At the r²SCAN+rVV10 level, a Ga atom (in C2H6Ga; bonded to 2 C, and to 2 N of the surface) of the adsorbed product of the step N-H* + GaMe3 → N-GaMe2* + CH4 on (111)-oriented TiN with one NH on every N site of the next growth layer (adsorption density 1.08 nm⁻²) (remark: an idealized termination; the product may have lower forms) shows a bond length d(Ga-C) of 2.00 Å, a shortest Ga–N bond length to the surface of 1.95 Å, a longest Ga–N(surf) bond length of 2.19 Å and a perpendicular height above the outermost heavy atom of the adsorbate-free substrate of 1.6 Å.